Calculated properties

Calculations on Co2O3 in P-1 with r²SCAN+U yield a formation energy of -1.09 eV per atom.
With DFT (r2SCAN), we obtain for Eu2MgSi2 in P4/mbm, no. 127 a formation energy of -0.53 eV per atom.